Computed values

* rock-salt MgO(100) with a TaN(11-20) (P-62m) overlayer: r2SCAN+rVV10 with HSE06 band edges (remark: this method failed a lab check: a barrier's change between two metals on one substrate) electron injection barrier 4.56 eV, hole injection barrier 2.13 eV
* tetragonal Hf3Si2(110) on top of cubic KZnF3(110): r2SCAN+rVV10 (remark: this method failed a lab check: work of separation) work of separation 2.32 J/m²
* cubic ZrO2(110) deposited on rhombohedral NaHF2(11-20): r2SCAN+rVV10 with HSE06 band edges valence-band offset (ZrO2 minus NaHF2) 3.18 eV, conduction-band offset (ZrO2 minus NaHF2) -1.24 eV
* I41/amd Sn(100) on Cmcm FeAl6(100): r2SCAN+rVV10 work of separation 1.37 J/m², shortest interatomic distance across the interface 2.72 angstrom, contact potential difference Φ(Sn) − Φ(FeAl6) 0.135 eV
* Rh(111) bonded to GeO2(100) (rutile structure): r2SCAN+rVV10 with HSE06 band edges electron injection barrier 0.280 eV
* orthorhombic RbO(011) on top of orthorhombic ZnSiN2(100), coincidence cell 2: r2SCAN+rVV10 work of separation 0.445 J/m², shortest interatomic distance across the interface 1.98 angstrom, potential step due to the interface dipole -2.14 eV
* cubic HfN(100) on top of tetragonal BAsO4(100): r2SCAN+rVV10 shortest interatomic distance across the interface 1.95 angstrom, potential step due to the interface dipole -4.52 eV
* Fm-3m Cu(111) on Fm-3m SrSe(100): r2SCAN+rVV10 shortest interatomic distance across the interface 2.55 angstrom, potential step due to the interface dipole 2.08 eV
* rhombohedral Sr3P2O8(0001) on top of hexagonal BeO(0001)A: r2SCAN+rVV10 work of separation 2.37 J/m², shortest interatomic distance across the interface 1.87 angstrom, potential step due to the interface dipole -3.18 eV
* P-3m1 MgI2(0001) on P21/c Bi2O3(010), fit 2: r2SCAN+rVV10 with HSE06 band edges valence-band offset (MgI2 minus Bi2O3) -0.971 eV, conduction-band offset (MgI2 minus Bi2O3) 0.107 eV
* Fd-3m Ge(110) on Cmme Pb2OClF(010), fit 2: r2SCAN+rVV10 work of separation 0.570 J/m², shortest interatomic distance across the interface 2.38 angstrom, potential step due to the interface dipole -0.198 eV
* fcc Pd(100) on top of tetragonal BaTiO3(100): r2SCAN+rVV10 shortest interatomic distance across the interface 2.11 angstrom, potential step due to the interface dipole 0.490 eV
* Fm-3m GeTe(100) on P-6m2 InSe(0001), fit 2: r2SCAN+rVV10 work of separation 0.284 J/m², shortest interatomic distance across the interface 3.54 angstrom, potential step due to the interface dipole -0.108 eV
* P-6m2 NbN(10-10) on Amm2 KNbO3(010), fit 3: r2SCAN+rVV10 with HSE06 band edges (remark: this method failed a lab check: a barrier's change between two metals on one substrate) electron injection barrier -0.167 eV, hole injection barrier 3.46 eV
* 2H-AgAlO2(10-10) with a fcc Au(110) overlayer: r2SCAN+rVV10 with HSE06 band edges (remark: this method failed a lab check: a barrier's change between two metals on one substrate) electron injection barrier 0.848 eV, hole injection barrier 2.03 eV
* trigonal Nd2O2Se(0001) deposited on orthorhombic Ta3N5(001): r2SCAN+rVV10 with HSE06 band edges (remark: 4f levels left out) valence-band offset (Nd2O2Se minus Ta3N5) 0.340 eV, conduction-band offset (Nd2O2Se minus Ta3N5) 1.09 eV